Calculated properties

When CsTiReN4 (space group R-3m, rhombohedral) is calculated with r2SCAN+rVV10, the density is 4.88 g/cc, the formation energy with respect to competing phases is 80 meV/atom and the atomization energy per atom is 5.45 eV/atom.

We ran DFT (r2SCAN) on TiSi2N4 (space group P63/mmc) and found that its density is 3.62 g/cc and its atomization energy per atom is 5.97 eV/atom.

When Heusler Pd2TiSn is calculated with DFT (r2SCAN), the density is 9.53 g/cc, the formation energy with respect to competing phases is 25 meV/atom, the atomization energy per atom is 4.64 eV/atom and the N(E_F) is 0.57 per eV per atom.

We ran DFT (r2SCAN) on ZrCo4B4 (space group P42/n, tetragonal) and found that its density is 7.41 g/cc, its formation energy with respect to competing phases is 31 meV/atom, its atomization energy per atom is 5.94 eV/atom and its N(E_F) is 0.22 per eV per atom.